Simulation summary

formula & space group & case & theory & remark & theoretical Eg [eV] & lab value \\
\hline
KAsTe2 & R3m & - & DD-r²SCANH & - & 1.12 & - \\
Sr3Al2As4 & C2/c & (100) in-plane biaxial strain of +0.75% & DD-PBE0 & - & 1.83 & - \\
HfMnCuRh & F-43m & - & HSE06 & - & 0.00 & - \\
ordered ZrIn0.5Al0.5 & P4/mmm & +1% biaxial strain parallel to (100), zero out-of-plane strain & HISS & - & 0.00 & - \\
MgLu3O & Pmmm & keeping the MgSc3O lattice & HSE06 & - & 0.00 & - \\
CuGaW2O6 & R3 & - & HISS & - & 0.00 & - \\
Ti3N2 & R-3c & - & PBEsol & - & 0.00 & - \\
MgLaPd2Ge2 & P-3m1 & - & HSE06 & - & 0.00 & - \\
KCN & Cc & - & HSE06 & doubtful: the cell isn't fully relaxed & 7.23 & - \\
Al2GeO & I-42d & - & rVV10 & - & 0.00 & - \\
Ge3Si & P-4m2 & +3% uniaxial strain along [001] & HSE06 & - & 0.76 & - \\
ZrWCoSi2 & F222 & - & HSE06 & - & 0.00 & - \\
InAl3Ga2N6 & Cm & +3% biaxial strain parallel to (001), zero out-of-plane strain & HLE17 & - & 2.47 & - \\
NiCu3 & Pm-3m & keeping the PtCu3 lattice & WC & - & 0.00 & unstrained Cu0.75Ni0.25 (alloy, Fm-3m): band gap 0 eV (metallic, no gap) \\
Sn2TiSe4S2 & C2/m & - & HISS & - & 0.81 & - \\
alpha-CdSO4 & - & - & r2SCAN & - & 4.01 & - \\
NaBiF6 & P312 & - & HSE06 & - & 5.56 & - \\
Ta2MnFeRu4 & I4/mmm & - & PBEsol & - & 0.00 & - \\
AuInSb2 & P4/mmm & - & MS2 & - & 0.00 & - \\
La2Y2O4TeSe & Amm2 & - & LC-ωPBE & - & 7.35 & - \\
ordered Sr2Si0.5Ge0.5O4 & F222 & sheared by +0.75% between the [100] and [001] axes & HSE06 & - & 5.35 & - \\
BiGaF6 & R-3 & keeping the BiInF6 lattice & HSE06 & doubtful: a control may not isolate what it is meant to, or may not be quite as described & 5.78 & - \\
ordered Ge0.5SiSn0.5C & P3m1 & - & r²SCAN-L & - & 0.00 & - \\
GaSiTe3 & C2/m & - & LDA & - & 0.16 & - \\